Formula	Space group	System	Functional	Result
(0001)-oriented TiNF surface	R-3m, No. 166	-	HSE06, with the vacuum from r²SCAN+rVV10	IP (HSE06) 7.90 eV; E_vac − EC (HSE06) 5.29 eV
2H-GaN (thickness 25 µm, doping 2e15 cm⁻³)	-	-	PBEsol	energy relative to the constituent binaries 0.0 meV/atom
MgTl	R-3m	(0001) surface	learned potential, on a structure that it relaxed and DFT didn't	MLIP adsorption energy of Cl (MLIP-relaxed structure, no DFT relaxation) -0.54 eV
ZnTe doped with lithium (10^20.7 cm⁻³) and sulfur (10^19.5 cm⁻³) at a growth temperature of 1000 °C and an anion share of 1	-	-	VASP (PBEsol)	decimal logarithm of the hole number density per cubic centimetre 20.37; log₁₀ of the charge carried by compensating defects in e per cm³ 19.47; dopant supersaturation -0.0783 eV
InAs under +0.5% strain	-	-	golden rule with model ε(q) on k·p from HSE with spin-orbit coupling, exact exchange interpolated by composition	log10(direct Auger coefficient Cn) -26.67 cm⁶/s; log10 of the direct hole-hole-electron Auger recombination coefficient -27.87 cm⁶/s
spinel Sn3N4	Fd-3m	-	r²SCAN+rVV10	formation energy per atom -0.02 eV per atom
⅔ CN + ⅓ Sb on the Si face of 3C-SiC(111) at −0.5% strain	-	-	our DFT code (LDA)	E_grafting 0.375 eV per site; ionization energy I 9.29 eV; electron affinity energy 8.01 eV
BeLi2SiTe4	I-4, No. 82	-	r²SCAN	atomic volume 27.6 Å3/atom
Si: the Si(001) surface with 1 N, 2 O and 2 H added, structure 3f0506	-	-	our DFT code (PBEsol)	energy relative to the initial configuration -2.61 eV
SnLi2S3	Cc, No. 9	-	r²SCAN+rVV10	magnetic moment per atom 0.00 μ_B/atom
(01-13)-oriented PbBr2 surface	P-3m1, No. 164	-	r²SCAN+rVV10	surface energy σ 0.18 J/m2
AuBa2	P-3m1, No. 164	-	PBE	atomic volume 50.5 Å3/atom